DFT results

| Formula | Space group | Theory | Remark | Formation enthalpy [eV/atom] | experiment |
|---|---|---|---|---|---|
| Li2MgZnSb2 | P-4m2 | PET-OMat-S (machine-learned potential) | - | -0.45 | - |
| ZnGa₄P₄S | R3m, No. 160 | MACE-MPA-0 (machine-learned potential) | - | -0.50 | - |
| Rh₃PtGa₂ | P2/m, No. 10 | WC | doubtful: it includes the strain energy of another functional's geometry | -0.48 | - |
| In₂Bi₃SbTe₂ | P1, No. 1 | GGA-PBEsol | - | -0.09 | - |
| TaRh₂Ni | P4/mmm, No. 123 | r2SCAN-L | - | -0.50 | - |
| NbMoVCrC₂ | P4mm, No. 99 | r2SCAN meta-GGA | - | -0.28 | - |
| ZrAuGe2 | P4/mmm | PET-OMAD-S (machine-learned potential) | - | -0.49 | - |
| InBiS₃ | C2/m, No. 12 | HSE06+D3(BJ) | - | -0.58 | - |
| palladium silicide | Immm, No. 71 | PET-OMat-S (machine-learned potential) | - | -0.53 | Pd2Si (P-62m): formation enthalpy -240 kJ/mol (298 K) |
| CsLiS | P6̄m2, No. 187 | GGA-PBEsol | - | -1.18 | - |
| CaLaNi₂As₂ | P3̄m1, No. 164 | HSE06 hybrid DFT | doubtful: it includes the strain energy of another functional's geometry | -1.07 | - |
| ordered Zr₀.₂₅Ti₀.₇₅C | Pm3̄m, No. 221 | HSE06 hybrid DFT | - | -0.93 | - |
| ScYAlN3 | P-3m1 | MS0 | doubtful: it includes the strain energy of another functional's geometry | -1.59 | - |
| Ba₂ZnO₃ | Immm, No. 71 | HSE06 hybrid DFT | - | -2.19 | - |
| BaSrSn | F4̄3m, No. 216 | DFT-LDA | - | -0.60 | - |
| YTaSb | P4/nmm, No. 129 | HSE06 hybrid DFT | - | -0.72 | - |
| Zr3CoNi2Zn3 | P-62m | r2SCAN meta-GGA | - | -0.37 | - |
| LaTaNbCu2 | I-4m2 | SCAN | doubtful: it includes the strain energy of another functional's geometry | 0.17 | - |
| In₂Ga₂Al₃P₇ | R3m, No. 160 | optB86b-vdW | doubtful: it includes the strain energy of another functional's geometry | -0.43 | - |
| TaHfMoP3 | R3 | TM | - | -0.99 | - |
| SrCaTiPtO₆ | I4̄, No. 82 | SCAN+rVV10 | - | -2.72 | - |
| Cu2ZnGeTe4 | I-4 | LAK | doubtful: it includes the strain energy of another functional's geometry | -0.26 | - |
| ordered PbGeSe₀.₅S₀.₅Te | Pm, No. 6 | GGA-PBEsol | - | -0.29 | - |
| ordered LiAl₀.₅Ga₀.₅I₄ | C2, No. 5 | r2SCAN+D3(BJ) | doubtful: it includes the strain energy of another functional's geometry | -1.16 | - |